PET-OMat-S (machine-learned potential) gives Al$_4$CuRh$_5$ (P4/mmm, #123) a K$_0$ of 188 GPa.

hybrid DFT (HSE06) predicts that Ga$_2$ZrLuLa (I$\bar{4}$m2, #119) (at 4 gigapascals) has a frequency of the lowest Γ-point optical mode (negative values denote imaginary frequencies) of 89.12 1/cm.

hybrid DFT (HSE06) predicts that ordered AlP$_{0.8}$As$_{0.2}$ (Imm2, #44) (at 4 gigapascals) has a theoretical band gap E$_g$ of 2.03 eV.

optB88-vdW predicts that Ca$_4$Sr$_2$TeSe$_5$ (C2/m, #12) (remark: doubtful) has a conduction-band effective mass of 0.38 m_e.

DFT (PBEsol) predicts that ordered Mg$_{0.5}$Cd$_{0.5}$S (I$\bar{4}$2d, #122) has a cell volume per atom of 23.6 Å³/atom.

DFT (r2SCAN) predicts that LiCsGeF$_6$ (P312, #149) (+1.5% isotropic strain within the (0001) plane) has a frequency of the lowest Γ-point optical mode (negative values denote imaginary frequencies) of 48.76 1/cm.

GW (G0W0 from r2SCAN) gives wurtzite MgSe a theoretical band gap E$_g$ of 4.51 eV. In experiments on MgSe (zinc blende, F-43m), the band gap is 4.05 eV (300 K).

hybrid DFT (HSE06) gives Li$_2$AgPS$_4$ (I$\bar{4}$2m, #121) ([100]–[001] shear strain: +2.25%) a frequency of the lowest Γ-point optical mode (negative values denote imaginary frequencies) of 53.98 1/cm.

optB88-vdW predicts that Al$_4$Rh$_3$W (Pmmm, #47) has an electronic density of states near the Fermi level (within about 0.2 eV) of 0.367 states/eV per atom.

DFT (LDA) gives PbBeSSe (R3m, #160) a theoretical minimum direct energy gap of 1.786 eV.

MACE-MPA-0 (machine-learned potential) predicts that Cu$_2$Mg$_2$Cd (I4/mmm, #139) has a cell volume per atom of 19.0 Å³/atom.

MACE-MPA-0 (machine-learned potential) predicts that Nb2FeZn3 (R-3m) has an E$_{form}$ of -0.06 eV/atom.

DFT (r2SCAN) gives CsHSe (P2$_1$/m, #11) a cell parameter a of 4.976 Å, a length of lattice vector b of 5.642 Å, a unit-cell edge length c of 7.520 Å, a ρ$_{calc}$ of 3.435 g/cc, a nearest-neighbor distance averaged over all atoms of 2.086 Å and an interaxial angle β in the conventional cell of 102.9 degrees.

HSE06+D3 predicts that CdI2-type VI$_2$ (P$\bar{3}$m1, #164) (-3% strain applied along the [1$\bar{1}$00] axis) has a net magnetization of 1.00 μB/atom.

PET-OMat-S (machine-learned potential) predicts that Au$_4$Rh$_3$Ru (C222, #21) has a cell volume per atom of 15.9 Å³/atom.

rSCAN predicts that AlGaTeS$_2$ (Cmc2$_1$, #36) (remark: doubtful: it includes the strain energy of another functional's geometry) has a mixing energy relative to GaAlS$_3$ and GaAlTe$_3$ in the Cmc21 structure of 64.69 meV atom⁻¹.